1. pristine RuAl(110), Cl atom (bonded to Si; one of 2 alike) of intact adsorbed SiCl4, adsorption density 1.00 nm⁻²: RPBE ΔSCF on r2SCAN+rVV10 geometries (remark: not checked against measurements; at best metastable, as a reacted form is lower; a charge-transfer final state, so the main line may lie higher) BE(Cl 2p3/2) + Φ(adsorbate-free surface) − BE(Cl 2p3/2, Cl bonded to Si in SiCl₄ gas) -1.34 eV
2. amorphous InGaZnO₄ with a surface OH density of 6.9 nm⁻², Cl atom (bonded to Ta, and to In of the surface) of intact adsorbed TaCl5, adsorption density 0.86 nm⁻²: PBEsol ΔSCF on r2SCAN+rVV10 geometries (remark: not checked against measurements; one small patch, and a learned potential made the glass; the surface is metastable, as it has a lower form; at best metastable, as a reacted form is lower; a bond of the surface opens) ΔBE(Cl 2p3/2) vs. Cl bonded to Ta at 2.27 Å in TaCl₅(g) -2.55 eV
3. NiSi(010) (clean surface, Pnma indexing, b = shortest axis), Cl atom (bonded to Al, and to Si of the surface) of intact adsorbed AlCl3, adsorption density 0.89 nm⁻²: RPBE ΔSCF on r2SCAN+rVV10 geometries (remark: not checked against measurements; the thin slab distorts; the surface is metastable, as it has a lower form) BE(Cl 2p3/2) + Φ(adsorbate-free surface) − BE(Cl 2p3/2, Cl bonded to Al in AlCl₃ gas) -2.33 eV
4. clean (111) surface of rhodium, Cl atom (bonded to Nb, and to Rh of the surface; one of 2 alike) of intact adsorbed NbCl5, adsorption density 1.01 nm⁻²: r2SCAN ΔSCF on r2SCAN+rVV10 geometries (remark: not checked against measurements; at best metastable, as a reacted form is lower) core-level shift (CLS) of Cl 2p3/2, after addition of the surface's pre-adsorption work function, with respect to Cl bonded to Nb and 2.27 Å from its heavy neighbour in the free NbCl₅ molecule -2.40 eV, initial-state part of the Cl 2p3/2 shift (relative to Cl bonded to Nb in gaseous NbCl5, 2.27 Å from its heavy neighbour, after adding the adsorbate-free surface's work function) 0.11 eV, final-state (screening) part of the Cl 2p3/2 shift (relative to Cl bonded to Nb in gaseous NbCl5, 2.27 Å from its heavy neighbour, after adding the adsorbate-free surface's work function) -2.51 eV
5. pristine TiN(100), Cl atom (bonded to Mo, and to Ti of the surface; one of 2 alike) of intact adsorbed MoO2Cl2, adsorption density 0.86 nm⁻²: r2SCAN ΔSCF on r2SCAN+rVV10 geometries (remark: not checked against measurements) BE(Cl 2p3/2) + Φ(adsorbate-free surface) − BE(Cl 2p3/2, Cl bonded to Mo in MoO₂Cl₂ gas) -4.88 eV, initial-state contribution to the Cl 2p3/2 core-level shift relative to Cl bonded to Mo in gas-phase MoO₂Cl₂, with the work function of the adsorbate-free surface added -2.64 eV, final-state component ΔE_final of the Cl 2p3/2 shift from Cl bonded to Mo in MoO₂Cl₂ gas, after addition of the work function of the surface without adsorbate -2.24 eV
6. SiO₂(101) (α-cristobalite, single SiOH: 4.9 nm⁻²), Cl atom (bonded to Ta; Cl-Ta 2.35 Å; one of 4 alike) of intact adsorbed TaCl5, adsorption density 0.61 nm⁻²: PBEsol ΔSCF on r2SCAN+rVV10 geometries (remark: not checked against measurements) ΔBE(Cl 2p3/2) vs. Cl bonded to Ta at 2.27 Å in TaCl₅(g) -1.50 eV
7. structurally distorted (100)-oriented cubic TaN with a bare surface, Cl atom (in Cl2HSi; bonded to Si, and to Ta of the surface; one of 2 alike) of reacted SiHCl3 (split into Cl2HSi (on Ta) and Cl (on Ta)), adsorption density 0.65 nm⁻²: r2SCAN ΔSCF on r2SCAN+rVV10 geometries (remark: not checked against measurements; the thin slab distorts; the surface is metastable, as it has a lower form; the slab is probably too thin, so it may be 0.4 eV off; other products may be lower) BE(Cl 2p3/2) + Φ(adsorbate-free surface) − BE(Cl 2p3/2, Cl bonded to Si in SiHCl₃ gas) -2.98 eV, initial-state contribution to the Cl 2p3/2 core-level shift relative to Cl bonded to Si in gas-phase SiHCl₃, with the work function of the adsorbate-free surface added -0.35 eV, final-state component ΔE_final of the Cl 2p3/2 shift from Cl bonded to Si in SiHCl₃ gas, after addition of the work function of the surface without adsorbate -2.63 eV
8. clean (0001) surface of ruthenium, Cl atom (in ClTi; bonded to Ti) of the adsorbed product of the step TiCl2* → TiCl* + Cl* (earlier: TiCl4 dissociates at its bond to Cl, then the fragment gives Cl to the face), adsorption density 0.99 nm⁻²: PBEsol ΔSCF on r2SCAN+rVV10 geometries (remark: not checked against measurements; the product may have lower forms; a charge-transfer final state, so the main line may lie higher) BE(Cl 2p3/2) + Φ(adsorbate-free surface) − BE(Cl 2p3/2, Cl bonded to Ti in TiCl₄ gas) -2.90 eV
9. clean (111) surface of iridium, Cl atom (bonded to 3 Ir of the surface) of reacted SiHCl3 (split into Cl2Si (on Ir), H (on Ir) and Cl (on Ir)), adsorption density 0.98 nm⁻²: r2SCAN ΔSCF on r2SCAN+rVV10 geometries (remark: not checked against measurements; other products may be lower) BE(Cl 2p3/2) + Φ(adsorbate-free surface) − BE(Cl 2p3/2, Cl bonded to Si in SiHCl₃ gas) -2.27 eV, initial-state contribution to the Cl 2p3/2 core-level shift relative to Cl bonded to Si in gas-phase SiHCl₃, with the work function of the adsorbate-free surface added 1.52 eV, final-state component ΔE_final of the Cl 2p3/2 shift from Cl bonded to Si in SiHCl₃ gas, after addition of the work function of the surface without adsorbate -3.79 eV
10. (2×1)-reconstructed Si(100) surface with each dimer atom capped by one H, Cl atom (in Cl3Sn; bonded to Sn; one of 3 alike) of reacted SnCl4 (split into Cl3Sn (on Si) and Cl (on Si)), adsorption density 0.85 nm⁻²: r2SCAN ΔSCF on r2SCAN+rVV10 geometries (remark: not checked against measurements; other products may be lower) Cl 2p3/2 core-level shift with respect to Sn-bound Cl in gaseous SnCl₄ -2.93 eV, initial-state Cl 2p3/2 chemical shift referenced to Sn-bonded Cl in the free SnCl₄ molecule -1.29 eV, core-hole screening part of the Cl 2p3/2 CLS relative to Cl bonded to Sn in an isolated SnCl₄ molecule -1.64 eV
11. bare m-ZrO₂(1̄11) surface, Cl atom (bonded to Zr of the surface) of reacted Si2Cl6 (split into Cl4Si2 (on O and Zr) and 2 × Cl (on Zr)), adsorption density 0.75 nm⁻²: HSE06 ΔSCF on r2SCAN+rVV10 geometries (remark: not checked against measurements; other products may be lower) Cl 2p3/2 core-level shift with respect to Si-bound Cl in gaseous Si₂Cl₆ -3.44 eV
12. bare Cu(111), Cl atom (bonded to 3 Cu of the surface) of reacted SiMe2Cl2 (split into C2H6ClSi (on Cu) and Cl (on Cu)), coverage 1.14 per nm²: PBEsol ΔSCF on r2SCAN+rVV10 geometries (remark: not checked against measurements; other products may be lower) core-level Cl 2p3/2 binding-energy shift (relative to Cl bonded to Si in gaseous SiMe2Cl2, after adding the adsorbate-free surface's work function) -2.46 eV
13. Mo(110), with half a layer of O in threefold hollows (2×1), Cl atom (in ClH2Si; bonded to Si) of reacted SiH2Cl2 (split into ClH2Si (on O) and Cl (on Mo)), coverage 0.89 per nm²: PBEsol ΔSCF on r2SCAN+rVV10 geometries (remark: not checked against measurements; other products may be lower) BE(Cl 2p3/2) + Φ(adsorbate-free surface) − BE(Cl 2p3/2, Cl bonded to Si in SiH₂Cl₂ gas) -1.32 eV
14. CoSi₂(111) without adsorbates, its outer trilayer consisting of one Co plane between two Si planes, Cl atom (bonded to Si and Co of the surface; one of 2 alike) of reacted SiCl4 (split into Cl2Si (on Co) and 2 × Cl (on Co and Si)), adsorption density 0.91 nm⁻²: PBEsol ΔSCF on r2SCAN+rVV10 geometries (remark: not checked against measurements; other products may be lower) BE(Cl 2p3/2) + Φ(adsorbate-free surface) − BE(Cl 2p3/2, Cl bonded to Si in SiCl₄ gas) -2.66 eV
15. monoclinic HfO₂(1̄11) hydroxylated to 2.3 bridged and 2.3 terminal OH groups/nm², Cl atom (bonded to Ta, and to Hf of the surface; Cl-Ta 2.48 Å, Cl-surface Hf 2.62 Å) of intact adsorbed TaCl5, adsorption density 0.76 nm⁻²: HSE06 ΔSCF on r2SCAN+rVV10 geometries (remark: not checked against measurements; a bond of the surface opens) ΔBE(Cl 2p3/2) vs. Cl bonded to Ta at 2.27 Å in TaCl₅(g) -2.00 eV
16. amorphous Al₂O₃ with a surface OH density of 7.2 nm⁻², Cl atom (bonded to Si) of intact adsorbed Si(nPr)Cl3, adsorption density 0.90 nm⁻²: r2SCAN ΔSCF on r2SCAN+rVV10 geometries (remark: not checked against measurements; one small patch, and a learned potential made the glass; the surface is metastable, as it has a lower form; at best metastable, as a reacted form is lower; a bond of the surface opens) core-level Cl 2p3/2 binding-energy shift (relative to Cl bonded to Si in gaseous Si(nPr)Cl3) -1.26 eV, initial-state part of the Cl 2p3/2 shift (relative to Cl bonded to Si in gaseous Si(nPr)Cl3) -0.37 eV, final-state (screening) part of the Cl 2p3/2 shift (relative to Cl bonded to Si in gaseous Si(nPr)Cl3) -0.89 eV